1. amorphous HfO₂ film surface with an areal OH density of 6.7/nm², reaction O-[C6H12BO2]* + HfCl4 → O-HfCl3* + [C6H12BO2]Cl at a full inhibitor layer of pinacolborane (bound by HBpin + H* → BC6H12O2* + H2; 3.3 per nm²), 1.19 nm² cell: ωB97M-V//r2SCAN+rVV10 (remark: not checked against measurements; a surface atom is drawn up, over an unknown barrier; includes a rearrangement of the surface; one patch of a glass that a learned potential made; other bonds change too) reaction energy (from the separated reactants to the adsorbed products) 0.04 eV, reaction energy (from the separated reactants to the separated products) 0.15 eV
2. W(110) (clean surface), reaction [C4H9S]* + TaCl5 → Cl* + [C4H9S]TaCl4 at a full inhibitor layer of butanethiol (bound by BuSH → C4H9S* + ½ H2; 6.1 per nm²), less one molecule per cell,, 1.48 nm² cell: r2SCAN+rVV10 (remark: not checked against measurements; other bonds change too; the reference layer relaxed to a lower form) reaction energy (from the separated reactants to the separated products) 1.18 eV
3. Cu(111) (clean surface), reaction Mo(PhEt)2 → Mo(PhEt)* + PhEt* (Mo(PhEt)2 = bis(ethylbenzene)molybdenum), 1.48 nm² cell: rev-vdW-DF2//r2SCAN+rVV10 (remark: r2SCAN+rVV10 missed its lab check on barriers; crowded by its periodic images; the adsorbed molecule is an ion; the path was followed in a higher electronic state; the saddle covers only part of the step) activation barrier (from the adsorbed state) 1.56 eV
4. bare Ru(0001), H2O adsorbed on a full inhibitor layer of octylphosphonic acid (bound by OctPO3H2 → PC8H18O3* + ½ H2; 5.7 per nm²), 1.57 nm² cell, gas at 10 Pa: transition-state theory on rev-vdW-DF2//r2SCAN+rVV10 (remark: r2SCAN+rVV10 missed its lab check on layers' densities and losses; includes a rearrangement of the surface) log10 of the equilibrium fractional coverage by the intact molecule, ignoring reactions (250 °C) -3.9
5. pristine TiN(100), reaction [C2H5S]* + Ru(tmm)(CO)3 → [C2H5S]Ru(tmm)(CO)2* + CO (Ru(tmm)(CO)3 = tricarbonyl(trimethylenemethane)ruthenium) at a full inhibitor layer of diethyl sulfide (bound by Et2S → C2H5S* + C2H5*; 2.2 per nm²), 1.78 nm² cell: r2SCAN+rVV10 (remark: not checked against measurements; a higher saddle may lie on the way; an unconfirmed saddle) transition-state energy (relative to the separated reactants) 0.86 eV, activation barrier (from the adsorbed state) 1.78 eV
6. amorphous SiO₂ film surface with an areal OH density of 4.1/nm², reaction O-H* + MoO2Cl2 → O-MoO2Cl* + HCl at a full inhibitor layer of octylphosphonic acid (bound by OctPO3H2 + OH* → PC8H18O3* + H2O; 4.1 per nm²), less one molecule per cell,, 1.45 nm² cell, gas at 10 Pa: transition-state theory on ωB97M-V//r2SCAN+rVV10 (remark: not checked against measurements; from a constrained structure, not a true saddle; one patch of a glass that a learned potential made; the reference layer relaxed to a lower form; the separated products may be too high; the slab has a lower form; the top may be a constrained point on the way into the layer; with estimated vibrations) log10 of the net rate per site in s⁻¹, ignoring competing reactions (250 °C) 1.0, log10 of the net rate per site in s⁻¹, ignoring competing reactions (400 °C) 0.7, log10 of the net rate per site in s⁻¹, ignoring competing reactions (550 °C) 0.5
7. Mo(110)-(2×1)-O (0.5 ML, threefold hollow sites), reaction Ru(tmm)(CO)3 → C7H5O3Ru* + H* (by C-H scission, on the surface's metal atoms; Ru(tmm)(CO)3 = tricarbonyl(trimethylenemethane)ruthenium), 1.12 nm² cell: r2SCAN+rVV10 (remark: not checked against measurements) reaction energy (from the separated reactants to the adsorbed products) -1.06 eV
8. wurtzite CoO(0001) with 5.7 bridging OH per nm² (a model of cobalt's native oxide), carrying the product of O-H* + Mo(NMe2)4 → O-Mo(NMe2)3* + HNMe2, H2 adsorbed, 1.40 nm² cell: transition-state theory on HSE06-D3(BJ)//r2SCAN+rVV10 (remark: not checked against measurements; the precursor's own reaction is doubtful; the reference surface relaxed to a lower form) log10 of the rate constant of molecular desorption in s⁻¹ (150 °C) 12.9, log10 of the rate constant of molecular desorption in s⁻¹ (250 °C) 13.0, log10 of the rate constant of molecular desorption in s⁻¹ (350 °C) 13.0, log10 of the rate constant of molecular desorption in s⁻¹ (450 °C) 13.1